According to HSE06, Ga2AlB2P5 [Cm] (remark: doubtful: it includes the strain energy of another functional's geometry) has an energy of mixing from Ga2Al3P5 and Ga2B3P5 in the Cm structure of 55.68 meV/atom.

At the r2SCAN+D3(BJ)-ATM level, Be substituting for Ga in hexagonal YGaO3 [P63cm] (1 in 6) shows a calculated widest gap near the Fermi level of 3.072 eV and a calculated gap between filled and empty levels of 0.689 eV.